1. clean α-Al2O3(0001), Al atom (bonded to 3 N, and to 3 O of the surface) of intact adsorbed Al(NMe2)3, areal coverage of 0.73 per square nanometer: PBEsol ΔSCF on r²SCAN+rVV10 geometries (remark: not checked against measurements; partly dissociated, with a bond stretched by over 18%) core-level Al 2p3/2 binding-energy shift (relative to Al bonded to 3 N in gaseous Al(NMe2)3) 0.99 eV
2. monoclinic HfO2 in P21/c, W on Hf's site next to interstitial H, charge 0, C1 symmetry, local vibrational mode: the 3rd highest of 3, a bend or wag of H across its bond to W: HSE06 at r²SCAN's lattice vibrational frequency in the harmonic approximation 1070 cm^-1
3. bare (001)-oriented monoclinic ZrO2 surface, etch step *ZrBr2 + HBr(g) → *ZrBr2-Br + H (on 1 O), where Br is shared with Zr (HBr splitting its H-Br bond; once the site has reacted with 2 HBr), 1.07 nm² supercell: r²SCAN+rVV10 (remark: not checked against measurements; other bonds change too; the product isn't quite the equation's; the surface is metastable, as it has a lower form) ΔE_rxn from isolated reactants to product 0.60 eV
4. clean (001) surface of Si0.25Ge0.75, 2×1-reconstructed, band of the rock of AsH2 bonded to Si (one mode per cell) at the reacting site after the step AsH3(g) → AsH2* + H* (at the two atoms of one dimer (bare Si and bare Si)), 2.5 nm² supercell: PBEsol (remark: not checked against measurements; the product may have lower forms) IR intensity per cell with the field normal to the surface 1.7 km/mol
5. Si-I, Se(Si)–In(Si), charge 0, spin 1/2, about C3v symmetry, nucleus: Si with 4 Si at 2.36 Å, 3.71 Å from the atom with the most spin, mean of 6 alike: DD-PBE0 on HSE06 geometries (remark: probably depends on the cell's size; the isotropic part lacks core polarization) ²⁹Si isotropic hyperfine coupling constant -16.1 MHz, A_dip(²⁹Si) (A∥ = A_iso + 2A_dip) -0.81 MHz
6. β-Si3N4(10-10), initially bare, with 2 N replaced by 3 O at 0.8 per nm², recoil ejection of Si from the surface, 0 K, 1.32 nm² cell, one trajectory: Si kicked outward along the normal with 22.26 eV, 3 Si-N and 1 Si-O bonds to the surface, 2.20 Å below the topmost atom: r²SCAN molecular dynamics magnetic moment from the spin density inside the Si's atomic spheres at a simulation time of 39.12 fs 0.21 μB, magnetic moment from the spin density inside the Si's atomic spheres at a simulation time of 49.34 fs 0.32 μB, magnetic moment from the spin density inside the Si's atomic spheres at a simulation time of 59.2 fs 0.39 μB, magnetic moment from the spin density inside the Si's atomic spheres at a simulation time of 74.84 fs 0.49 μB, magnetic moment from the spin density inside the Si's atomic spheres at a simulation time of 89.36 fs 0.51 μB, magnetic moment from the spin density inside the Si's atomic spheres at a simulation time of 107.17 fs 0.53 μB
7. single Au adatom at an A step (with a square microfacet) of Hf(0001): transition-state theory on RPBE with PBEsol's prefactor (remark: the same calculation in r2SCAN+rVV10 missed its lab check on barriers; the slab's magnetism may be an artefact) hop frequency per pathway for crossing the descending step at 25 °C 1.4e+06 s⁻¹, hop frequency per pathway for crossing the descending step at 100 °C 2.3e+07 s⁻¹, hop frequency per pathway for crossing the descending step at 250 °C 5.5e+08 s⁻¹, hop frequency per pathway for crossing the descending step at 400 °C 3.2e+09 s⁻¹
8. B20 CoSi(001) / one sheet of graphene / B20 CoSi(001) junction, layers listed bottom up, coincidence at 4:15:4 surface cells, strain ≤ 1.5%, successive twists 7° then 7° between close-packed directions, zigzag direction for the 2D sheet: vdW-DF-cx (remark: the same calculation in r2SCAN missed its lab check; an idealized interface; a lower structure may exist) work of adhesion (between the lower CoSi and the graphene) 0.48 J/m²